First-principles data

GGA-PBEsol gives Fr2NaTlF6 (space group Fm-3m) a static relative permittivity of 9.
r²SCAN gives wurtzite-kesterite Cu$_2$ZnSiS$_4$ (+2.4% (100) biaxial strain) a static relative permittivity of 9.
r²SCAN predicts that Li$_7$TaO$_6$ (space group No. 146) (+1.2% uniaxial strain parallel to [0001]) has a static relative permittivity of 13.
GGA-PBEsol predicts that K$_2$NiCl$_4$ (space group No. 123) (remark: doubtful) has a static relative permittivity of 5.